Simulation summary

When rock-salt germanium carbide (Fm3̄m) is calculated with DFT-LDA, the electronic density of states near the Fermi level (within about 0.2 eV) is 0.431 states/eV per atom and the average Fermi velocity is 6.992 10⁵ m/s.
When FeCl₂ (iron dichloride) (P4₂/mnm) is calculated with GGA-PBE (remark: not the ground state; doubtful), the electronic density of states near the Fermi level (within about 0.2 eV) is 1.297 states/eV per atom.
When La₃ScBr₃ (Pm3̄m) is calculated with GGA-PBEsol, the electronic density of states near the Fermi level (within about 0.2 eV) is 1.093 states/eV per atom.
When CuGaO2 (P63/mmc) (on the lattice of CuInO2) is calculated with rev-vdW-DF2 (remark: doubtful), the electronic density of states near the Fermi level (within about 0.2 eV) is 0.114 states/eV per atom.
We ran r²SCAN on PdPtSi₂ (Pmn2₁) (+2% (001) biaxial strain) and found that its electronic density of states near the Fermi level (within about 0.2 eV) is 0.231 states/eV per atom, its energy relative to the unstrained structure is 8.730 meV/atom and its mean in-plane stress σ∥ (positive = tensile) is 4.730 GPa.
We ran r²SCAN on SrZn₂Ge₂ (I4/mmm) (external pressure of 0.5 GPa) and found that its electronic density of states near the Fermi level (within about 0.2 eV) is 0.177 states/eV per atom.
We ran GGA-PBE on NbC (columbium carbide) (P6̄m2) (lattice fixed to that of NbN) and found that its electronic density of states near the Fermi level (within about 0.2 eV) is 0.702 states/eV per atom.
We ran GGA-PBEsol on TaVSe₅ (I4mm) (external pressure of 2 GPa) and found that its electronic density of states near the Fermi level (within about 0.2 eV) is 0.638 states/eV per atom.